r²SCAN+rVV10 run on uncovered (111) face of platinum, surface Pt atom (bonded to 2 H and 9 Pt; 0.1 Å above the adsorbate-free surface's top heavy atom) beside reacted SiH4 (split into SiH (on Pt) and 3 × H (on Pt)), at a coverage of 0.94/nm² (remark: other products may be lower) finished: minimum Pt–H bond length = 1.86 angstrom, distance from Pt to its farthest bonded H neighbor = 1.87 angstrom, shortest Pt–Pt bond = 2.73 angstrom, longest Pt–Pt bond length = 2.87 angstrom